transition-state theory on rev-vdW-DF2//r2SCAN+rVV10 gives the reaction Mo(NtBu)2(NMe2)2 → Mo(NtBu)(NMe2)2* + NtBu* (Mo(NtBu)2(NMe2)2 = bis(tert-butylimido)bis(dimethylamido)molybdenum) at a full inhibitor layer of aniline (bound by aniline → C6H6N* + ½ H2; 2.7 per nm²), less one molecule per cell, on bare W(110) (1.48 nm² cell, gas at 10 Pa) (remark: not checked against measurements; from a constrained structure, not a true saddle; with estimated vibrations) a log10 of the rate constant of the reaction from the adsorbed state in s⁻¹ (250 °C) of -13.8.
transition-state theory on rev-vdW-DF2//r2SCAN+rVV10 gives the reaction Ru(tmm)(CO)3 → Ru(tmm)(CO)2* + CO* (Ru(tmm)(CO)3 = tricarbonyl(trimethylenemethane)ruthenium) at a full inhibitor layer of 1,3-dimethylimidazol-2-ylidene (bound by IMe → C5H7N2* + ½ H2; 3.4 per nm²), less one molecule per cell, on clean TiN(100) (10 Pa gas pressure, 1.78 nm² cell) (remark: not checked against measurements; a higher saddle may lie on the way; an unconfirmed saddle; its electronic state is in doubt; with estimated vibrations) a Arrhenius activation energy of the reaction from the adsorbed state (250 °C) of 1.39 eV, a log10 of the rate constant of the reaction from the adsorbed state in s⁻¹ (250 °C) of -2.1, a log10 of the reverse rate constant in s⁻¹ (250 °C) of 2.0 and a log10 of the forward rate per site in s⁻¹, ignoring the reverse reaction (250 °C) of -11.3.
r2SCAN+rVV10 gives RuO4 adsorbed on a full inhibitor layer of (dimethylamino)dimethyl(octyl)silane (bound by SiMe2(nOct)(NMe2) + H* → SiC10H23* + C2H7N; 2.8 per nm²), less one molecule per cell, on a-SiO₂ with an OH site density of 4.1 sites/nm² (1.45 nm² of surface per supercell) (remark: a better pose may have been missed; one patch of a glass that a learned potential made; the reference layer relaxed to a lower form; the slab has a lower form) a shortest distance from the molecule's O to an inhibitor's H of 2.40 Å, a height of the precursor's Ru above the undisturbed layer's top heavy atom of -3.4 Å and a net Bader charge of the adsorbed molecule of -0.06 e.
rev-vdW-DF2//r2SCAN+rVV10 gives tricarbonyl(trimethylenemethane)ruthenium adsorbed on a full inhibitor layer of (dimethylamino)trimethylsilane (bound by SiMe3(NMe2) → SiC3H9* + C2H6N*; 1.1 per nm²) on Ru(0001)-(2×2)-O (0.25 ML, hcp sites) (1.76 nm² of surface per supercell) (remark: not checked against measurements; the inhibitors move aside, over an unknown barrier) a molecular adsorption energy (negative if bound) of -1.53 eV.